Simulation summary

baddeleyite-type HfO$_{2}$, Vac$_{\mathrm{O}}$–Si$_{\mathrm{Hf}}$ pair, at the O site with 3 Hf neighbors (average distance 2.08 Å), spin moment 0 μB in the -2 charge state and 1 μB in the -3 charge state, with the -3 charge state in a metastable structure / DD-r2SCAN (remark: a lower electronic state was found; it has rearranged away from the named sites; one charge is never the lowest (negative U); such values missed their lab check) / reorganisation energy λ for q = -2, starting at the q = -3 equilibrium geometry 1.15 eV / mean number of phonons emitted (Huang–Rhys factor) on relaxing in charge state -2 from the charge -3 geometry 47 / ħΩ (charge -2, -2/-3 configuration coordinate) 20 meV / reorganisation energy λ for q = -3, starting at the q = -2 equilibrium geometry 0.95 eV / mean number of phonons emitted (Huang–Rhys factor) on relaxing in charge state -3 from the charge -2 geometry 38 / ħΩ (charge -3, -2/-3 configuration coordinate) 19 meV
Si$_{0.5}$Ge$_{0.5}$(100)-(2×1), with one Cl on each dimer atom, etch step Cl(g) → Cl (on its neighbour Si), with none of the surface's bonds parted (the first reaction of Cl• near the Ge-Si back bond of (*Si)2(*SiCl)GeCl), near the site: one Si atom starts bonded to Si at 2.35, Ge at 2.38, Ge at 2.40, Ge at 2.40 Å, 1.22 nm² cell / HSE06-D3(BJ)//r2SCAN+rVV10 (remark: not checked against measurements; one random arrangement of the alloy; without the halogen atom's spin-orbit coupling) / E$_{ads}$ of the reactant prior to reaction (more negative = stronger binding) -0.23 eV
the reaction Ru(Me-amd)2(CO)2* → Ru(Me-amd)(CO)2* + Me-amd* on Ru(0001) precovered with 5.0 H per nm², 1.59 nm² cell, Me-amd: N,N'-dimethylacetamidinate / harmonic transition-state theory on r2SCAN+rVV10//rev-vdW-DF2 (remark: the same calculation in rev-vdW-DF2 missed its lab check on clean surfaces' barriers; the search may have missed a lower arrangement of the layer; may be too fast, as any rise to the separated fragments isn't counted) / decadic logarithm of the forward rate coefficient in s⁻¹ at 200 °C 9.5 / decadic logarithm of the forward rate coefficient in s⁻¹ at 300 °C 10.2 / decadic logarithm of the forward rate coefficient in s⁻¹ at 400 °C 10.8
α-Al2O3 (R-3c), Zr on Al's site next to Zr on Al's site, charge +1, spin 1/2, about D3 symmetry, nucleus: Al with 6 O at 1.81 to 2.00 Å, 2.93 Å from the atom with the most spin, mean of 6 alike / PBEsol on HSE06 geometries / quadrupole coupling constant C$_{Q}$(²⁷Al) 2.43 MHz / net spin within the atom's Voronoi cell 0.002 electrons
*CH$_{2}$C → *CHC + *H on NiAl(100) (Al-terminated) / harmonic transition-state theory on rev-vdW-DF2 (remark: this method missed its lab check on barriers) / decadic logarithm of the forward rate coefficient in s⁻¹ at 200 °C 4.8 / decadic logarithm of the forward rate coefficient in s⁻¹ at 300 °C 6.2 / decadic logarithm of the forward rate coefficient in s⁻¹ at 400 °C 7.3 / common logarithm of the rate constant of the back reaction in s⁻¹ per site, at 300 °C and unit coverages 4.6
amorphous Ga-Zn oxide (Ga:Zn = 5:1), O atom (neighbours Ga at 1.84 Å (which has 4 O), Ga at 1.95 Å (4 O), Ga at 2.09 Å (4 O); 1.99 Å from the defect) at an O vacancy (charge +2; the missing O was bonded to 3 Ga; nearest metals Ga at 1.7 Å, Ga at 2.4 Å, Ga at 2.7 Å, Ga at 2.9 Å and Ga at 3.2 Å), 1 eV broadening, energy scale calibrated to ZnO's measured peak / LAK with a full core hole on r2SCAN geometries (remark: such values missed their lab check; a learned potential made the glass) / oxygen K-edge XAS onset (0.25 Mb cross-section threshold) 532.26 eV / centroid energy of the O K-edge absorption spectrum between 528 and 548 eV 538.28 eV / X-ray absorption peak energy E$_{p}$ (O K edge, 1st of 4 peaks) 533.3 eV / O K-edge absorption peak energy (2nd of 4 peaks) 534.8 eV / hν at O K-edge XAS peak 3 of 4 537.3 eV / oxygen K-edge absorption peak energy (4th of 4 peaks) 540.9 eV
amorphous In-Ga-Zn-O (In:Ga:Zn = 10:1:1), In atom (bonded to 5 O; 3.15 Å from the defect) at interstitial H (charge +1; as a hydroxyl; nearest metals In at 2.4 Å, In at 2.6 Å, In at 2.7 Å, In at 2.8 Å and In at 3.1 Å) / LAK on r2SCAN geometries (remark: such values missed their lab check, which had only other elements; a learned potential made the glass) / indium-115 quadrupolar coupling C_Q -156 MHz
gas-phase protolysis Ni(EtCp)2 + HCOOH → Ni(EtCp)(HCOO) + EtCpH, EtCpH: 1-ethylcyclopentadiene / ωB97M-V//ωB97X-D3(BJ) (remark: this method missed its lab check on transition metals' reaction enthalpies) / ΔH$_{rxn}$ at 298 K 28.3 kJ mol⁻¹ / reaction Gibbs energy Δ$_{r}$G at 100 °C and 1 bar 18.2 kJ mol⁻¹ / reaction Gibbs energy Δ$_{r}$G at 200 °C and 1 bar 15.5 kJ mol⁻¹ / reaction Gibbs energy Δ$_{r}$G at 300 °C and 1 bar 13.0 kJ mol⁻¹ / reaction Gibbs energy Δ$_{r}$G at 400 °C and 1 bar 10.5 kJ mol⁻¹
the reaction HCOOH* → COOH* + H* on Ir(111) precovered with 1.2 (EtCp) per nm², 1.61 nm² cell / r2SCAN+rVV10//rev-vdW-DF2 (remark: the same calculation in rev-vdW-DF2 missed its lab check on clean surfaces' barriers; the clean surface's cell may differ in width) / change in apparent activation energy relative to the clean surface, both measured from the gas phase 0.04 eV
RuSi (Pm-3m), interstitial W / RPBE on r2SCAN geometries (remark: not checked against measurements; it pushes an atom of Si off its site) / W defect formation energy (reference: elemental bulk W) 7.59 eV
α-GaN, H$_{\mathrm{i}}$–Ca$_{\mathrm{Ga}}$ pair, charge +1, spin 1/2, about C1 symmetry, nucleus: Ga with 4 N at 1.92 to 1.96 Å, 1.96 Å from the atom with the most spin / PBEsol on HSE06 geometries / ⁶⁹Ga nuclear quadrupole coupling eQV_zz/h 11.8 MHz / net spin within the atom's Voronoi cell -0.001 electrons
C2H6 adsorbed on Al-terminated Ni2Al3(10-11) / r2SCAN+rVV10//rev-vdW-DF2 (remark: the same calculation in rev-vdW-DF2 missed its lab check) / adsorbate binding energy (negative = attractive) -0.22 eV / ΔE$_{f}$ [CH$_{4}$(g)/H$_{2}$(g) reference] 0.58 eV
Mg at the Cu(111)/N-terminated wurtzite AlN(000$\bar{1}$) coincidence interface, solute at its lowest-energy site, one per 0.72 nm², with AlN strained -2.2% and -2.2% to fit a 13:9 surface-cell match at 13.9° rotation / r²SCAN (remark: an idealized interface, with no sites tried inside the AlN) / solute-to-nearest-N distance for the Mg solute 2.20 Å / solute-to-nearest-Cu distance for the Mg solute 2.56 Å / solute-to-nearest-Al distance for the Mg solute 2.73 Å / Mg solute charge from Bader analysis 1.66 e / site volume of the Mg solute from Voronoi tessellation 13.2 Å³
N_O near the a-Al$_{2}$O$_{3}$/a-InGaZn$_{4}$O$_{7}$ interface, at a depth of 2.2 Å in amorphous InGaZn$_{4}$O$_{7}$ from interface 1, 4-fold coordinated by Zn / HSE (remark: one site in one model; this method missed its lab check) / isotropic 14N hyperfine parameter at the most spin-polarized atom in charge state +3 16.3 MHz
amorphous In-Ga-Zn-O (In:Ga:Zn = 1:3:6), O atom (bonded to 1 In, 1 Ga and 1 Zn; 2.98 Å from the defect) at an O vacancy holding one H (charge +1; as H on metal; the missing O was bonded to 1 Ga and 3 Zn; nearest metals Ga at 1.7 Å, Zn at 2.0 Å, Zn at 2.1 Å, Zn at 2.6 Å and Zn at 3.4 Å) / HSE06 on r2SCAN geometries (remark: such values missed their lab check; a learned potential made the glass) / ¹⁷O quadrupolar coupling constant C_Q 5.07 MHz
anatase TiO2 (I41/amd), vacancy of O next to interstitial H, charge +1, C2v symmetry / HSE06 at r2SCAN's lattice (remark: the H fills the vacancy) / mean H–Ti distance over 3 neighbors of the defect H atom in a 72-site cell with one k-point 2.056 Å
amorphous SiO2 with 4.1 OH per nm², band of the symmetric Si-O stretch of O bonded to two Si (mixed with the Si-C stretch of CH2 bonded to C and Si; the lower in wavenumber of 2 such; one mode per cell) at the reacting site after the step O-H* + O-Si(nPr)Cl2* → (O)2Si(nPr)Cl* + HCl (earlier: Si(nPr)Cl3 binds at O-H and loses Cl as HCl), 1.5 nm² cell / rev-vdW-DF2 (remark: one small patch, and a learned potential made the glass; the product may have lower forms) / mean internuclear distance r of the bonds taking part in the stretch 1.661 Å
Mo$_{2}$C (#60), Sb diffusing by the vacancy mechanism, Mo-site substitution plus Mo vacancy, a < c < b cell convention / PBEsol on r2SCAN geometries (remark: not checked against measurements; activation energies built on it missed their lab check) / activation energy for migration in the [100] direction 4.23 eV / upper bound on E$_{m}$ for in-plane migration in (010) 4.37 eV / upper-bound activation energy for migration in three dimensions 4.39 eV / highest saddle-point energy for solute jumps, relative to the most stable solute–vacancy pair 4.03 eV
polar o-phase (Pca21) ZrO$_{2}$ (010) film with 6 layers of metal ions and vacuum on both sides, top and bottom surfaces each with 2 adsorbed HF per 27 Å² cell, polar direction c / r2SCAN+rVV10 (remark: not checked against measurements) / relative polar displacement (film center/bulk, along P$_{bulk}$) 109 % / magnitude of the in-plane cation off-centering relative to the anions at the slab center 0.316 Å
alpha-SnO (P4/nmm), interstitial Ta / HSE (remark: an unsure finite-size correction; a lower state may be missing; spin-orbit coupling matters here, and is left out; less sure for a partly filled d or f shell; a charge may not be stable; this method missed its lab check) / ε(+2/+3) − E$_{v}$ 0.06 eV / E$_{c}$ − ε(+2/+3) 0.28 eV / E$_{c}$ − ε(+1/+2) 0.12 eV / E$_{c}$ − ε(0/+1) 0.09 eV
zinc-blende GaP (F-43m), Ga on P's site, charge -2, atom: Ga with 4 Ga at 2.33 Å, part of the defect / PBEsol ΔSCF on r2SCAN geometries (remark: such values missed their lab check, which had only other elements; one k-point can split like atoms by about 0.3 eV) / ΔBE(Ga 2p) vs. defect-free bulk -2.34 eV
Sb-substituted GaN (P63mc, N-site dopant fraction 2.78%, dopant concentration 1.2×10²¹ cm⁻³), neutral dopants arranged periodically, fixed undoped r2SCAN cell, without spin-orbit interaction / r²SCAN (remark: not checked against measurements) / valence band edge shift due to doping (lowest split component) -0.154 eV / VBM spectral weight (lowest split component) 76 % / shift caused by doping in the second lowest of the levels split from the top of the valence band 1.137 eV / spectral weight of the second-lowest sublevel of the split valence band edge 17 %
4H-SiC (P63mc), Mg on Si's site next to vanadium (V, which isn't a vacancy) on Si's site, 4H polytype, charge +1, Cs symmetry, local vibrational mode: the 2nd highest of 4, mostly of atoms other than the defect's Mg, in a phonon gap / HSE06 at r2SCAN's lattice (remark: its lab check passed, but had no case like this) / ν$_{harm}$ 660 cm⁻¹
VN (#187), Ir$_{\mathrm{V}}$ center, chemical-potential range limited by precipitation of the pure elements or by vacancies forming spontaneously, without other compounds as competing phases / PBEsol on r2SCAN geometries (remark: not checked against measurements) / solution energy of Ir under V-rich conditions, relative to bulk Ir 5.02 eV / solution energy of Ir under N-rich conditions, relative to bulk Ir 2.26 eV